Simulation summary

[r2SCAN+rVV10] Al₄SbAs₃ in P4̄3m, temperature: 600 K: lattice component of thermal conductivity (κl) = 22 W/(m·K), monoisotopic lattice thermal conductivity = 22 W/(m·K), lattice thermal conductivity at a crystallite size of 100 nm = 9.6 W/(m·K), lattice thermal diffusivity (D_lat) = 13 mm²/s, CV per unit volume = 1.66 MJ/(m³ K), heat-capacity-weighted anharmonic linewidth (% of frequency) = 0.71
[r²SCAN] Pd₃Sr₂O₈ in R3̄m, temperature: 600 K: lattice component of thermal conductivity (κl) = 8.9 W/(m·K), monoisotopic lattice thermal conductivity = 9.0 W/(m·K), lattice thermal conductivity at a crystallite size of 100 nm = 6.2 W/(m·K), lattice thermal diffusivity (D_lat) = 3.3 mm²/s, CV per unit volume = 2.75 MJ/(m³ K), heat-capacity-weighted anharmonic linewidth (% of frequency) = 1.5
[r²SCAN] Nd₃Si₂S₈I in C2/c, temperature: 300 K: lattice component of thermal conductivity (κl) = 0.98 W/(m·K), monoisotopic lattice thermal conductivity = 0.99 W/(m·K), lattice thermal conductivity at a crystallite size of 100 nm = 0.79 W/(m·K), lattice thermal diffusivity (D_lat) = 0.64 mm²/s, CV per unit volume = 1.52 MJ/(m³ K), heat-capacity-weighted anharmonic linewidth (% of frequency) = 2.6
[r²SCAN] perovskite copper selenite, temperature: 300 K: lattice component of thermal conductivity (κl) = 5.2 W/(m·K), monoisotopic lattice thermal conductivity = 5.3 W/(m·K), lattice thermal conductivity at a crystallite size of 100 nm = 3.9 W/(m·K), lattice thermal diffusivity (D_lat) = 1.9 mm²/s, CV per unit volume = 2.72 MJ/(m³ K), heat-capacity-weighted anharmonic linewidth (% of frequency) = 2.0
[r²SCAN] Sr2CuZnO2Se2 in P3m1, at 300 K: lattice thermal conductivity (κl) along [100] = 4.8 W/(m·K), lattice thermal conductivity along the b axis = 4.8 W/(m·K), κL,c = 1.8 W/(m·K)
[r²SCAN] calcium diphosphate (Ca₂P₂O₇) in P2₁/c, temperature: 300 K: lattice thermal conductivity (κl) along [100] = 1.3 W/(m·K), lattice thermal conductivity along the b axis = 1.3 W/(m·K), κL,c = 1.4 W/(m·K)
[r2SCAN+rVV10] digallium pentatelluride (Ga₂Te₅) in Cmc2₁, temperature: 300 K: lattice component of thermal conductivity (κl) = 2.6 W/(m·K), monoisotopic lattice thermal conductivity = 2.6 W/(m·K), lattice thermal conductivity at a crystallite size of 100 nm = 1.9 W/(m·K), lattice thermal diffusivity (D_lat) = 2.1 mm²/s, CV per unit volume = 1.24 MJ/(m³ K), heat-capacity-weighted anharmonic linewidth (% of frequency) = 1.5
[r²SCAN] GaPtCuO₄ in Imma, temperature: 300 K: lattice component of thermal conductivity (κl) = 7.3 W/(m·K), monoisotopic lattice thermal conductivity = 7.3 W/(m·K), lattice thermal conductivity at a crystallite size of 100 nm = 4.6 W/(m·K), lattice thermal diffusivity (D_lat) = 2.5 mm²/s, CV per unit volume = 2.90 MJ/(m³ K), heat-capacity-weighted anharmonic linewidth (% of frequency) = 2.3
[r2SCAN+U] HfVSi2O7 in C2, at 600 K: lattice thermal conductivity (κl) along [100] = 3.4 W/(m·K), lattice thermal conductivity along the b axis = 3.6 W/(m·K), κL,c = 3.7 W/(m·K)
[r2SCAN+rVV10] alpha-thorium tetrachloride, temperature: 600 K: lattice thermal conductivity (κl) along [100] = 0.79 W/(m·K), lattice thermal conductivity along the b axis = 0.79 W/(m·K), κL,c = 1.5 W/(m·K)
[r²SCAN] ErNaS₂ in R3̄m, temperature: 600 K: lattice thermal conductivity (κl) along [100] = 2.5 W/(m·K), lattice thermal conductivity along the b axis = 2.5 W/(m·K), κL,c = 1.1 W/(m·K)
[r²SCAN] Al₂AsP in P4̄m2, temperature: 600 K: lattice component of thermal conductivity (κl) = 27 W/(m·K), monoisotopic lattice thermal conductivity = 27 W/(m·K), lattice thermal conductivity at a crystallite size of 100 nm = 12 W/(m·K), lattice thermal diffusivity (D_lat) = 15 mm²/s, CV per unit volume = 1.83 MJ/(m³ K), heat-capacity-weighted anharmonic linewidth (% of frequency) = 0.86
[r2SCAN+U] Ba2FeGe2O7 in P-421m, at 300 K: lattice thermal conductivity (κl) along [100] = 1.5 W/(m·K), lattice thermal conductivity along the b axis = 1.5 W/(m·K), κL,c = 1.1 W/(m·K)
[r²SCAN] zinc silicate-II, temperature: 300 K: lattice thermal conductivity (κl) along [100] = 10 W/(m·K), lattice thermal conductivity along the b axis = 10 W/(m·K), κL,c = 11 W/(m·K)
[r2SCAN+U] V₃ZnO₈ in Iba2, temperature: 300 K: lattice thermal conductivity (κl) along [100] = 1.7 W/(m·K), lattice thermal conductivity along the b axis = 2.0 W/(m·K), κL,c = 2.5 W/(m·K)
[r2SCAN+U] MnCrF5 in C2/c, at 300 K: lattice component of thermal conductivity (κl) = 2.0 W/(m·K), monoisotopic lattice thermal conductivity = 2.0 W/(m·K), lattice thermal conductivity at a crystallite size of 100 nm = 1.9 W/(m·K), lattice thermal diffusivity (D_lat) = 0.75 mm²/s, CV per unit volume = 2.67 MJ/(m³ K), heat-capacity-weighted anharmonic linewidth (% of frequency) = 7.9